Within DFT-PBEsol, C22H25Br2NO2S2Ge in P-1, triclinic is found to have a theoretical direct band gap of 1.663 eV.